DFT-r2SCAN predicts that an O atom (bonded to 1 In and 2 Zn at 1.90 to 2.14 Å) in amorphous indium gallium zinc oxide with an atomic ratio of In:Ga:Zn = 1:1:2 (defect-free quenched configuration #5) (remark: such values missed their lab check; a learned potential made the glass) has a C_Q (e²qQ/h) of ¹⁷O of 3.78 MHz and an EFG asymmetry parameter η of 0.49.
ωB97M-V/C-PCM//B3LYP-D4 predicts that the aqueous cleavage of the Si-O bond of Si(OH)2-O in the ring Si(OH)2O(Si(OH)2O) (a cluster model of strained SiO2) by HF2⁻ (associative pathway, 3 additional explicit waters, etchant concentration 1 mol/L) (remark: this method missed its lab check; the change with temperature is unreliable) has a log10 of the Eyring rate constant per bond (s⁻¹) at 80 °C and 1 M etchant of 9.6.
r²SCAN on r²SCAN+rVV10 geometries predicts that intact adsorbed MgCp2 on (101)-oriented α-cristobalite SiO$_{2}$ with a single-silanol surface concentration of 4.9 × 10¹⁴ cm⁻² (θ = 0.61 nm⁻²) (remark: partly dissociated, with a bond stretched by over 18%) has a ΔE$_{vac}$ relative to the adsorbate-free surface of -0.03 eV.
ωB97X-D3(BJ) predicts that gaseous TaCl5(AsH3)⁻ (doublet, anion of: (arsine)pentachlorotantalum) has a widest angle at tantalum between two Ta–Cl bonds of 175 °.
r²SCAN on r²SCAN+rVV10 geometries predicts that a slab model of the orthorhombic Pca21 HfO$_{2}$ (110) surface (free-standing, 8 cation layers) (polar axis along c, each face with 1 extra O in peroxide form per 36 Å² surface cell) (remark: not checked against measurements) has a surface energy (mean of both faces, relative to the crystal and free O2 at 0 K) of 1.84 J/m2, a ΔE vs. bulk m-phase (P21/c) and free O$_{2}$ at 0 K of 586.1 meV per cation, an E(parent bulk) − E(monoclinic P21/c bulk) of 61.7 meV per cation, an energy of the peroxide-bearing film minus that of the bare film and the O$_{2}$ consumed, per added O of 0.045 eV and an absolute vacuum-level difference between the two surfaces of 1.84 eV.
DFT-r2SCAN predicts that (Mg, Ta)-codoped w-AlN with Mg on 25% and Ta on 12.5% of cation sites ((0001) film, ε$_{xx}$ = ε$_{yy}$ = +2%, single SQS cell (Al$_{30}$Mg$_{12}$Ta$_{6}$N$_{48}$)) (remark: not checked against measurements) has a static dielectric constant perpendicular to c at fixed strain of 9.24 and a static dielectric tensor component ε$_{33}$ at fixed strain of 12.21.
LAK ΔSCF on r²SCAN geometries gives an O atom (bonded to 2 Si at 1.61 to 1.63 Å with an angle of 146°; 5.3 Å into the amorphous SiO2 from the electrode's outer plane) in a stack of amorphous SiO$_{2}$ capacitor with TaN(001) electrodes and 4.0 excess O atoms per nm² (remark: atoms' shifts narrowly missed their lab check; one small model of the interface; the shift's zero is unsure by a few tenths of an eV) an E$_{B}$ − ⟨E$_{B}$⟩ for O 1s (average taken in amorphous SiO$_{2}$, 3–5.5 Å from the metal) of 0.19 eV.
HSE06 ΔSCF on r²SCAN+rVV10 geometries predicts that a surface Zn atom (bonded to 3 O, and to N of the adsorbate; 1.6 Å below the adsorbate-free surface's top heavy atom) beside intact adsorbed HNMe2 on bare amorphous InGaZnO4 (coverage 0.86 per nm²) (remark: its lab check passed, but had no case like this; one small patch, and a learned potential made the glass; its calibration, in a metal, may not carry over) has a Zn 2p3/2 binding energy (referenced to the vacuum level of the adsorbate-free surface, calibrated to one measured line) of 1027.47 eV.
DFT-HSE06 predicts that a hydrogen atom occupying an oxygen lattice site (HO) in rutile (TiO$_{2}$) (remark: a further charge may be stable; this method missed its lab check) has a maximum stable charge state of 1 e and a lower limit of the stable charge states of 0.00 e.
r²SCAN+rVV10 predicts that the band of the rock of CH2 bonded to C and N (mixed with the rock of CH3 bonded to C; the higher in wavenumber of 2 such; one mode per cell) at the reacting site after the step N-H* + Hf(NEtMe)4 → N-Hf(NEtMe)3* + HNEtMe on β-Si$_{3}$N$_{4}$(0001) with NH$_{2}$ and NH coverages of 6.0 and 6.0 nm⁻² (1.5 nm² surface cell) (remark: not checked against measurements; the product may have lower forms) has a per-cell infrared absorption intensity for light polarized normal to the surface of 0.4 km/mol.
RPBE//r²SCAN+rVV10 gives the etch step *AlF + *N + HF(g) + H2O(g) → *AlF-F + *N-H + H2O(g) (HF splitting its H-F bond over AlF and N, with H2O as the proton's relay) on AlN(0001), with three F for every four top Al atoms (initial-state bond distances from one N at the site to Al: 1.91, 1.93, 1.94 and 1.95 Å, surface cell of 1.00 nm²) (remark: not checked against measurements; the polar slab has an unscreened field) a combined adsorption energy E$_{ads}$ of both molecules in the pre-reaction complex (negative if favourable) of -2.49 eV.
r²SCAN with HSE06 band edges predicts that a gallium atom occupying a niobium lattice site (GaNb) in trigonal LiNbO$_{3}$ (remark: a charge may not be stable; the carriers may be the host's own; the host's gap is unsure; the carriers probably lie mostly on the host's atoms) has a charge-state transition level (4+/3+) referenced to the VBM of 0.45 eV and a charge-state transition level (4+/3+) under the CBM of 4.58 eV.
DFT-HSE06 predicts that a tungsten atom occupying a silicon lattice site (WSi) in Si$_{2}$ON$_{2}$ (No. 36) has a spectral width of the emission at room temperature (e⁻ capture, initial q = +1) of 0.78 eV.
rev-vdW-DF2 gives O(ads) on Mo(110) predosed with O to 8.0 atoms per nm² (supercell area of 1.12 nm²) (remark: this method missed its lab check on clean surfaces) a ΔE$_{form}$ (ref. H$_{2}$O(g) and H$_{2}$(g)) of -1.36 eV and an adsorption energy difference from the bare surface (positive if weaker) of 0.47 eV.
r²SCAN+rVV10 gives one Sr atom on free-standing graphene with a 555-777 divacancy (at the site where it adsorbs) (remark: this method missed its lab check) an absolute out-of-plane displacement from the sheet mid-plane of 2.07 angstrom.
transition-state theory with Eckart tunneling on CCSD(T)//ωB97X-D3(BJ) predicts that the gas-phase ligand exchange SiH3N(CH3)2 + SiH2I2 → SiH3I + SiH2IN(CH3)2 (remark: not checked against measurements; its basis overbinds saddles with such heavy atoms, so the barrier is probably too low) has a log10 of the bimolecular rate constant in cm³/(molecule·s) at 100 °C (high-pressure limit) of -23.0, a log10 of the bimolecular rate constant in cm³/(molecule·s) at 200 °C (high-pressure limit) of -21.5, a log10 of the bimolecular rate constant in cm³/(molecule·s) at 300 °C (high-pressure limit) of -20.5 and a log10 of the bimolecular rate constant in cm³/(molecule·s) at 400 °C (high-pressure limit) of -19.8.